AsSb₅ in Cm, -0.8% biaxial strain in the (001) plane
functional: r²SCAN+D3(BJ)
remark: doubtful: the gap is so narrow that the bands may be crossed or inverted
calculated band gap: 0.08 eV

IrAsTe in Pca2₁, -1.5% uniaxial strain along [010]
functional: hybrid DFT (HSE06)
lattice constant a: 6.182 Å
lattice constant b: 6.081 Å
lattice constant c: 6.183 Å
density: 11.28 g/cm³
mean distance to the nearest neighbour: 2.511 Å
shortest distance from Te to its first shell of neighbours: 2.589 Å
expt.: unstrained IrAsTe (pyrite-type derivative): density = 11.19 g/cm³ (298 K, X-ray density)